First-principles data

| formula | system | theory | remark | maximum host-atom displacement Δr_max [Å] | energy penalty for host lattice deformation [eV] |
|---|---|---|---|---|---|
| H absorbed interstitially just under the (100) surface of Ir | 1.7 H nm⁻², minimum-energy site for 2.15 Å ≤ depth ≤ 4.3 Å | rev-vdW-DF2 | the real surface reconstructs, unlike this one | 0.09 | 0.14 |
| H absorbed interstitially just under the (111) surface of Rh | areal hydrogen concentration 1.8 nm⁻², lowest-energy configuration with the atom in the first 2.15 Å below the surface | rev-vdW-DF2 | - | 0.10 | 0.15 |